First-principles data

With r2SCAN+SOC, we obtain for a La-on-Zr substitution (La_Zr) in tetragonal zirconium silicide Zr2Si (#140) (1 out of 16) a DOS near E_F (about ±0.4 eV) of 0.609 states/eV per atom.
With r2SCAN, we obtain for orthorhombic Zr2CSi(100) (#31) (film thickness 8.0 Å) (remark: doubtful: it includes the strain energy of another functional's geometry) a surface energy per unit area of 1.50 J/m².
With HSE06, we obtain for neutral interstitial F (F_i) in trigonal yttrium scandium indium nitride YSc3In2N6 (#156) (supercell of 48 atoms) a computed largest E_g near the Fermi energy of 0.638 eV and a computed energy gap between occupied and unoccupied states of 0.000 eV.
With r2SCAN+SOC, we obtain for neutral Sb on the Ag site (Sb_Ag) in tetragonal barium palladium silver antimonide BaPdAgSb2 (#129) (supercell of 30 atoms) a DOS near E_F (about ±0.4 eV) of 0.360 states/eV per atom.
With SCAN+rVV10, we obtain for hexagonal Ca3CoIn3Sn2 intermetallic (#189) a DOS near E_F (about ±0.4 eV) of 0.473 states/eV per atom.
Calculations on rhombohedral hafnium zirconium titanium nitride HfZr3Ti4N8 (#160) with MS-B86bl yield a DOS near E_F (about ±0.4 eV) of 0.372 states/eV per atom.
With r2SCAN, we obtain for VCo2Si3 (R3m) a cell parameter a of 3.743 Å and a lattice parameter c of 19.07 Å.
With HSE06, we obtain for the (11-20) face of hexagonal ScZnIn intermetallic (#186) (film thickness 8.9 Å) a computed VBM–CBM gap of 0.00 eV.
Calculations on Sn substituting for Ge in CaRh6Ge3Sb (P-6m2) (1 in 9) with PBEsol yield a DOS near E_F (about ±0.4 eV) of 0.409 states/eV per atom.
With vdW-DF3-opt1, we obtain for φ-AgIn2 (I4/mcm) a DOS near E_F (about ±0.4 eV) of 0.400 states/eV per atom.
With MVS, we obtain for tetragonal scandium titanium arsenide Sc2TiAs3(110) (#139) (film thickness 5.3 Å) a DOS near E_F (about ±0.2 eV) of 0.365 states/eV per atom.
With HSE06, we obtain for orthorhombic hafnium palladium silicide HfPdSi2(010) (#26) (film thickness 7.0 Å) a work function Φ of 3.39 eV.
With PBEsol, we obtain for monoclinic Ga2Li2SeTe3 (#5) a theoretical density of 4.595 g cm⁻³, a ⟨d_NN⟩ of 2.531 Å, a cell parameter a of 12.92 Å, a unit-cell edge length b of 6.283 Å, a lattice parameter c of 6.154 Å and an angle β between the conventional lattice vectors a and c of 117.1 °.
Calculations on orthorhombic Al6S2OSe6 (#44) with MACE-MPA-0 (machine-learned potential) yield a mean atomic volume of 24.4 Å³/atom.
With r2SCAN, we obtain for a Zn-on-In substitution (Zn_In) (site 3 of 4) in trigonal scandium indium aluminum nitride ScIn4AlN6 (#156) (1 out of 16) a cell parameter a of 3.446 Å, a lattice parameter c of 16.76 Å, a ⟨d⟩ from the doped site to its 4 NNs of 2.040 Å and a change in cell volume per atom of -1.094 %.
With PBEsol+DMFT, we obtain for the (0001) surface of CrRu3 (P63/mmc) (4.2 Å film) a max. long-lived d moment (PM state) of 0.747 μ_B, a max. d-shell μ_inst of 2.270 μ_B and a quasiparticle mass renormalisation of 1.413.
With r2SCAN+rVV10, we obtain for tetragonal MnSr2O3F(100) (#129) (film thickness 7.6 Å) (remark: not the ground state) a magnetic moment of 0.57 μB per atom.
Calculations on the (10-10) surface of Mg3Y3Au2Ga (P-62m) (6.6 Å film) with HSE06 yield a work function Φ of 3.11 eV.
Calculations on the (100) surface of YNi4Sb2 (P42/mnm) (3.7 Å film) with HSE06 (remark: doubtful: it includes the strain energy of another functional's geometry) yield a surface energy per unit area of 1.43 J/m².
With PET-OMAD-S (machine-learned potential), we obtain for neutral interstitial B (B_i) in hexagonal Ca2PtAl3 intermetallic (#194) (pure-element reservoirs, 36-atom supercell) a defect formation enthalpy ΔH_f of 1.94 eV.
Calculations on triclinic silver gold mercury oxide AgAuHgO4 (#2) with r2SCAN yield a mixing energy relative to Ag2HgO4 and Au2HgO4 in the I41/a structure of -5.122 meV/atom.
Calculations on a neutral Ca vacancy in Ca3SiO5 (P63mc) (36-atom cell) with PBEsol yield a largest atomic spin magnetic moment of 0.444 μ_B.
With PBEsol, we obtain for trigonal iron germanide Fe5Ge(11-20) (#164) (film thickness 8.0 Å) a DOS near E_F (about ±0.2 eV) of 0.965 states/eV per atom, a spin polarization ratio near the Fermi energy of -26.33 % and a largest atomic spin magnetic moment of 2.546 μ_B.
Calculations on monoclinic Bi2Sb4S4Te5 (#8) with HSE12+SOC (remark: doubtful: the gap is so narrow that the bands may be crossed or inverted) yield a computed VBM–CBM gap of 0.08 eV.